We ran r2SCAN on Cl at the Σ9 (114)[1-10] symmetric tilt grain boundary in fcc Rh (substituting for Rh, 0.82 solute atoms per nm²) and found that its shortest Cl-Rh distance is 2.36 Å, its Bader charge of the Cl solute is -0.40 e and its expansion normal to the boundary, relative to the clean one is 0.05 Å.